Calculated properties

Task: estimate the DFT (r2SCAN) result for HfTi2Ga4 (Immm) (at 8 gigapascals).
Answer: V/N 15.5 Å³ per atom